{"formula": "Ir3Ge", "sg": "I4/mcm, #140", "xc": "DFT-PBEsol", "elastic constant C33 [GPa]": 500.3, "elastic constant C44 [GPa]": 113.0, "Poisson's ratio (Hill average)": 0.325, "longitudinal speed of sound in a polycrystal [km/s]": 5.022, "transverse speed of sound in a polycrystal [km/s]": 2.557, "elastic Debye temperature [K]": 352.6}
{"formula": "D022 tantalum trialuminide", "case": "-1.5% biaxial strain parallel to (100), zero out-of-plane strain", "xc": "DFT-r2SCAN", "mean distance to the nearest neighbour [Å]": 2.692, "shortest distance from Al to its first shell of neighbours [Å]": 2.692, "longest distance from Al to its first shell of neighbours [Å]": 2.840}